Compound  System  Method  Remark  Shortest bond length Ir-Ir [Å]  Longest bond length Ir-Ir [Å]  Bond length Ir-C (to the adsorbate) [Å]
Ir(111), with a quarter layer of O in fcc hollows (2×2)  surface Ir atom (bonded to 9 Ir, and to C of the adsorbate; 1.1 Å below the adsorbate-free surface's top heavy atom) beside reacted GaEt3 (split into C2H5Ga (on Ir and O), C2H5 (on O) and C2H5 (on Ir)), coverage 0.98 per nm²  r2SCAN+rVV10  other products may be lower  2.71  2.79  2.13